Task: estimate the the RPA on formation and cohesion (on r2SCAN's orbitals) result for Ni₆AlTe₂ (nickel aluminum telluride) (I4mm, no. 107).
Answer: E_f (RPA) -0.26 eV per atom and RPA atomization energy per atom 3.95 eV per atom

Q: What does the RPA on formation and cohesion (on r2SCAN's orbitals) give for MAX-phase Ti₂GaN (remark: from hcp Ti)?
A: The E_f (RPA) is -1.22 eV per atom.